Simulation summary

When hexagonal Al8Ba4O15 in P6322, #182 is calculated with DFT-r2SCAN, the incompressibility is 94 GPa.
We ran r2SCAN+rVV10 on orthorhombic nitrosyl fluoride in P212121, #19 and found that its incompressibility is 11 GPa.
When Tc2Os3C in P63/mmc is calculated with DFT-r2SCAN, the incompressibility is 375 GPa.
When tetragonal Ru3HfScDy in P4mm, #99 is calculated with DFT-PBEsol, the incompressibility is 164 GPa.
We ran DFT-r2SCAN on cubic CuLiPo in F-43m, #216 and found that its incompressibility is 50 GPa.
We ran DFT-r2SCAN on tetragonal AuBaO2 in P4/mmm, #123 and found that its incompressibility is 102 GPa.
We ran DFT-r2SCAN on orthorhombic FeWB in Pnma, #62 and found that its incompressibility is 287 GPa.
When monoclinic ReYRb2N4 in Pc, #7 is calculated with DFT-r2SCAN, the incompressibility is 44 GPa.
We ran DFT-r2SCAN on hexagonal Ni2Th2Ca in P-6m2, #187 and found that its incompressibility is 36 GPa.
We ran r2SCAN+U+rVV10 on trigonal vanadium difluoride in P-3m1, #164 and found that its incompressibility is 48 GPa.
When rhombohedral LaSb3Te7Se2 in R3m, #160 is calculated with DFT-r2SCAN, the incompressibility is 21 GPa.
We ran DFT-r2SCAN on tetragonal Al4Rh2SrSi2 in P4/mmm, #123 and found that its incompressibility is 105 GPa.
When orthorhombic IrCr2B6 in Cmcm, #63 is calculated with DFT-r2SCAN, the incompressibility is 300 GPa.
When orthorhombic Sn21Au2Ba4 in Fmm2, #42 is calculated with DFT-r2SCAN, the incompressibility is 41 GPa.
When trigonal Zr2CaN3 in P-3m1, #164 is calculated with DFT-r2SCAN, the incompressibility is 200 GPa.
When hexagonal GaNb2N in P63/mmc, #194 is calculated with DFT-r2SCAN, the incompressibility is 212 GPa.
When trigonal AlMg2N2 in P-3m1, #164 is calculated with r2SCAN+rVV10, the incompressibility is 95 GPa.
We ran DFT-r2SCAN on tetragonal In4HgAs5 in I-4, #82 and found that its incompressibility is 56 GPa.
When GaSn2VO6 in R3 is calculated with DFT-r2SCAN, the incompressibility is 151 GPa.
We ran r2SCAN+U on monoclinic PdCu2O3 in C2/c, #15 and found that its incompressibility is 170 GPa.
When TlBaCuO2 in Pnma is calculated with r2SCAN+U, the incompressibility is 29 GPa.
When tetragonal Ac4AsS3 in I4/mmm, #139 is calculated with DFT-r2SCAN, the incompressibility is 74 GPa.
When NaGdTiMoO6 in P21 is calculated with r2SCAN+U, the incompressibility is 174 GPa.
We ran r2SCAN+U on tetragonal FeNi2F6 in P42/mnm, #136 and found that its incompressibility is 121 GPa.